Task: estimate the HSE06 + SOC result for the InAs/AlSb heterojunction on a (001) InAs substrate.
Answer: electron barrier from the first layer into the second 1.351 eV, hole barrier from the first layer into the second -0.231 eV, calculated first layer's gap 0.300 eV and calculated second layer's gap 1.419 eV
Experiment gives the interface of AlSb with InAs a conduction band offset of 1.35 eV (in size). Experiment gives the interface of InAs with AlSb a valence band offset of 0.11 eV (AlSb's edge is the higher, 300 K).

Q: What does r2SCAN with HSE06 band edges give for Pt3V on amorphous ZrO2 (remark: a learned potential made the glass; doubtful)?
A: The hole barrier is 3.21 eV.

Q: What does r2SCAN+rVV10 give for face-centered cubic Au(111) deposited on 4H-CdBr2(0001) [4H polytype]?
A: The shortest distance across is 3.21 Å and the interface dipole is 0.59 eV.

Task: estimate the r2SCAN+rVV10 result for Ni(111) on RuB2(110) (ruthenium diboride structure) (remark: this method failed its lab check).
Answer: work of separation 4.32 J/m², work of adhesion (at most twice the metal's surface energy) 4.32 J/m² and contact angle 42 degrees

Task: estimate the HSE06 + SOC result for the InxAl1−xAs (x = 0.875)/AlSb heterojunction on a (001) GaSb substrate.
Answer: electron barrier from the first layer into the second 1.237 eV, hole barrier from the first layer into the second -0.230 eV, calculated first layer's gap 0.448 eV and calculated second layer's gap 1.456 eV

Task: estimate the DFT-r2SCAN result for crystalline Ir3Ti in contact with a-HfO2, with 4.5 O/nm² at the interface (remark: a learned potential made the glass).
Answer: work function of the parted electrode 5.165 eV and unrelaxed work of separation 3.044 J/m²

Q: What does r2SCAN+rVV10 with HSE06 band edges give for P4/nmm LaCuOSe(102) on F-43m GaP(100)?
A: The valence offset (film less substrate) is -0.21 eV and the conduction offset (film less substrate) is 0.20 eV.

Task: estimate the r2SCAN+rVV10 with HSE06 band edges result for monoclinic Ta2O5(110) on tetragonal Zn3P2(101).
Answer: valence offset (film less substrate) -3.28 eV and conduction offset (film less substrate) 0.24 eV

Task: estimate the r2SCAN+rVV10 result for monoclinic LaTaO4(001) deposited on cubic GaSb(110).
Answer: work of separation 0.46 J/m², shortest distance across 1.89 Å and interface dipole -1.19 eV

Q: What does r2SCAN+rVV10 give for cubic ZrO2(110) deposited on zinc-blende BN(110)?
A: The work of separation is 2.45 J/m², the shortest distance across is 1.53 Å and the interface dipole is -2.72 eV.

Q: What does r2SCAN+rVV10 with HSE06 band edges give for the TaC(100)/ML HfSe2 contact (remark: this method failed a lab check: a barrier's change between two contacts, against spectra)?
A: The electron barrier is 0.193 eV and the hole barrier is 0.943 eV.

Q: What does HSE06 + SOC give for the Si1−xGex (x = 0.9375)/AlAs1−xSbx (x = 0.125) heterojunction on a (110) Ge substrate (remark: this method failed a lab check: barrier for electrons)?
A: The electron barrier from the first layer into the second is -0.050 eV.

Q: What does r2SCAN+rVV10 with HSE06 band edges give for rhombohedral CaGa2As2(10-14) with an orthorhombic CuSe2(010) overlayer (remark: this method failed a lab check: a barrier's change between two metals on one substrate)?
A: The electron barrier is 1.15 eV and the hole barrier is -0.74 eV.

Task: estimate the r2SCAN+rVV10 result for Pm-3m Ni3Si(110) on P63/mcm Mn5Ge3(10-10).
Answer: work of separation 3.78 J/m², shortest distance across 2.31 Å and contact potential -0.60 eV

Task: estimate the r2SCAN+rVV10 with HSE06 band edges result for orthorhombic MoO3(100) with a cubic LaPd3(100) overlayer (remark: this method failed a lab check: a barrier's change between two metals on one substrate).
Answer: electron barrier 0.23 eV and hole barrier 2.98 eV

Task: estimate the DFT-HSE06 result for tetragonal HgCdTe2(001) [zincblende (100)] on tetragonal CdZnTe2(001) [zincblende (100)], lattice match 2 (remark: not checked against measurements).
Answer: valence offset (film less substrate) 0.14 eV and conduction offset (film less substrate) -0.94 eV

Task: estimate the DFT-r2SCAN result for crystalline Hf3Nb in contact with a-ZrO2, with 2 O/nm² at the interface (remark: a learned potential made the glass; this method failed its lab check).
Answer: effective work function 3.579 eV

Task: estimate the HSE06 + SOC result for In0.6875Al0.3125As/In0.875Ga0.125As on InP(001).
Answer: electron barrier from the first layer into the second -0.424 eV, hole barrier from the first layer into the second -0.210 eV, calculated first layer's gap 1.003 eV and calculated second layer's gap 0.369 eV

Q: What does DFT-HSE06 give for indium occupying the germanium site at the interface of GeO2 grown on (001)-oriented germanium (1.55 × 10¹⁴ atoms per square centimeter) (remark: a nearly equal site gives another shift; includes band bending; a lone dopant may differ; an idealized interface; this method failed its lab check)?
A: The potential step from the dopant (rise of GeO2's bands against Ge's) is 0.10 eV.

Task: estimate the r2SCAN+rVV10 with HSE06 band edges result for trigonal CaMg2N2(0001) with a cubic HfN(100) overlayer (remark: this method failed a lab check: a barrier's change between two metals on one substrate).
Answer: electron barrier 0.43 eV and hole barrier 2.88 eV

Task: estimate the DFT-r2SCAN result for Pb in contact with a-Al2O3 (remark: a learned potential made the glass; this method failed a lab check: effective work function on HfO₂).
Answer: effective work function 4.157 eV

Q: What does r2SCAN with HSE06 band edges give for AlGaAs2(110) covered by Cd (remark: this method failed a lab check: a barrier's change between two contacts on one III–V crystal; this method failed a lab check: a barrier's change between two nitrides or other such compounds on Si or Ge)?
A: The electron barrier is 1.19 eV and the hole barrier is 0.55 eV.

Task: estimate the r2SCAN+rVV10 result for R-3 NiTiO3(0001) on P41212 SiO2(101).
Answer: shortest distance across 1.62 Å and interface dipole -2.89 eV

Task: estimate the r2SCAN with HSE06 band edges result for Si(111) covered by ScZn12 (remark: this method failed its lab check).
Answer: electron barrier 0.40 eV and hole barrier 0.71 eV